DFT results

Calculations on a Si dangling bond back-bonded to three Si atoms near the HfO2/Si(001) interface (0.7 Å into the Si from interface 2, the lower (001) face of Si against HfO2, total charge 0, reaction: Si-H + NH3 → Si-NH2 + H2) with RPBE (remark: one path at one site in one model; an end point may not be fully relaxed; the products have a lower arrangement; not checked against measurements) yield a relative energy of the final state (zero = neutral passivated site alone + NH3 gas) of 0.32 eV.